Simulation summary

Formula  System  Functional  Remark  Common logarithm of the reaction probability per surface collision from the gas phase at 300 °C, layer blocking not included
reaction Ru(Me-amd)2(CO)2* → Ru(Me-amd)(CO)2* + Me-amd* on Ru(10-15) precovered with 5.9 CH3 per nm²  1.69 nm² cell, Me-amd: N,N'-dimethylacetamidinate  harmonic transition-state theory on RPBE//rev-vdW-DF2  the layer rearranges into a higher form than its reference, and a lower one may exist; the search may have missed a lower arrangement of the layer; may be too fast, as any rise to the separated fragments isn't counted  -44.2
*CH<sub>3</sub>CH<sub>2</sub>I → *CH<sub>3</sub>CHI + *H on CH<sub>2</sub>CHCH<sub>2</sub>*-precovered Mo(110), 2.7 CH<sub>2</sub>CHCH<sub>2</sub>* nm⁻²  slab cell with a surface area of 1.12 nm²  harmonic transition-state theory on optB88-vdW//rev-vdW-DF2  the same calculation in rev-vdW-DF2 missed its lab check on clean surfaces' barriers; the barrier may be too high, as the path starts above the reactants' lowest state; any barrier to entering the layer is left out; may be too fast, as any rise to the separated fragments isn't counted; a reactant or product has no intact minimum; further bonds break past the saddle  -0.9
reaction Ir(acac)3* → Ir(CH<sub>3</sub>C(O)CC(CH<sub>3</sub>)O)(acac)2* + H* on Ir(111) precovered with 3.1 C<sub>2</sub>H<sub>5</sub> per nm²  1.61 nm² cell, acac: acetylacetonate  harmonic transition-state theory on rev-vdW-DF2  this method missed its lab check on clean surfaces' barriers; the barrier may be too high, as the path starts above the reactants' lowest state; any barrier to entering the layer is left out; may be too fast, as any rise to the separated fragments isn't counted  -3.9
reaction Rh(CH2CHCHCH2)(Cp)* → Rh(cyclo[CCHCHCHCH])(CH2CHCHCH2)* + H* on Rh(111) precovered with 10.2 O per nm²  slab cell with a surface area of 1.57 nm²  harmonic transition-state theory on RPBE//rev-vdW-DF2  only an estimate, as no saddle converged; may be too fast, as any rise to the separated fragments isn't counted  -24.3
the reaction NiCp(NO)* → Ni(NO)* + (Cp)* on Ni-terminated δ-Ni2Si(100) (axes b < a < c) precovered with 3.8 Cl per nm²  1.05 nm² cell  harmonic transition-state theory on rev-vdW-DF2  this method missed its lab check on clean surfaces' barriers; the barrier may be too high, as the path starts above the reactants' lowest state; the layer rearranges into a higher form than its reference, and a lower one may exist; may be too fast, as any rise to the separated fragments isn't counted  0.0